DFT results

| Formula | System | Functional | Remark | Initial-state O 1s binding-energy shift (relative to its element's mean in the defect-free film) [eV] | Initial-state O 1s binding-energy shift (relative to the same atom without the defect) [eV] |
|---|---|---|---|---|---|
| amorphous InGaZnO_x (In/Ga/Zn molar ratio 2/1/1) | O atom (bonded to 2 In and 1 Zn; to 2 In and 2 Zn without the defect; 3.57 Å from the defect) at an O vacancy with one H 2.6 Å away (charge -1; as H on metal; the missing O was bonded to 2 In and 2 Zn; the metals nearest to the vacant site are Zn at 1.6 Å, In at 1.9 Å, In at 2.1 Å, Zn at 2.5 Å and Zn at 3.5 Å) | r²SCAN | not checked against measurements; a learned potential made the glass; metals trap two of the electrons, and in HSE06 such forms are almost never as stable as charge +1; without the cell's charged background, about 0.2 eV higher per unit of positive charge; with the core hole its sign may differ | -0.49 | -0.39 |
| amorphous InGaZnO_x (In/Ga/Zn molar ratio 1/3/6) | O atom (bonded to 2 Ga and 1 Zn; 3.08 Å from the defect) at an O vacancy (charge +2; the missing O was bonded to 4 Zn; nearest metals Zn at 2.4 Å, Zn at 2.8 Å, Zn at 3.0 Å, Zn at 3.1 Å and Ga at 3.6 Å) | r²SCAN | not checked against measurements; a learned potential made the glass; includes a lasting rearrangement of the glass; without the cell's charged background, about 0.2 eV higher per unit of positive charge; with the core hole its sign may differ | 0.62 | 0.17 |
| amorphous gallium-zinc oxide (1:5 Ga:Zn) | O atom (bonded to 4 Zn; 3.15 Å from the defect) at an O vacancy holding two H (charge +2; as one H on metal and a hydroxyl; the missing O was bonded to 4 Zn; nearest metals Zn at 1.9 Å, Zn at 2.0 Å, Zn at 2.4 Å, Zn at 2.7 Å and Zn at 3.5 Å) | r²SCAN | not checked against measurements; a learned potential made the glass; without the cell's charged background, about 0.2 eV higher per unit of positive charge; with the core hole its sign may differ | 0.46 | 0.19 |
| amorphous gallium-zinc oxide (2:1 Ga:Zn) | O atom (bonded to 2 Ga and 1 Zn; 2.70 Å from the defect) at interstitial H (charge -1; as a hydroxyl; nearest metals Ga at 2.4 Å, Zn at 2.6 Å, Zn at 2.7 Å, Zn at 3.1 Å and Ga at 3.2 Å) | r²SCAN | not checked against measurements; a learned potential made the glass; metals trap two of the electrons; without the cell's charged background, about 0.2 eV higher per unit of positive charge; with the core hole its sign may differ | 0.36 | 0.09 |